| crystal | space group | case | theory | off-center displacement of F [angstrom] |
|---|---|---|---|---|
| bixbyite indium oxide | Ia$\bar{3}$ | F dopant on an O site, net charge +1 e | DFT (r2SCAN) | 0.11 |
| wurtzite zinc oxide | - | F dopant on an O site, net charge +1 e | DFT (r2SCAN) | 0.01 |
| carbon | Fd$\bar{3}$m | F at a substitutional site, uncharged, spin magnetic moment 1 μ$_{B}$ | DFT (r2SCAN) | 0.41 |
| 4H-silicon carbide | P6$_{3}$mc | F dopant on a C site, 4H polytype, hexagonal (h) C site, neutral, 1 unpaired electron, F relaxed off the site | DFT (r2SCAN) | 0.76 |
| indium gallium zinc oxide | R3m | F dopant on an O site, ordered model, O site coordinated by 1 Ga and 3 Zn, charge state +1 | DFT (r2SCAN) | 0.22 |
| alpha-alumina | R$\bar{3}$c | F dopant on an O site, q = -1, F displaced from the lattice site on relaxation, similar to a vacancy–interstitial complex | DFT (r2SCAN) | 1.15 |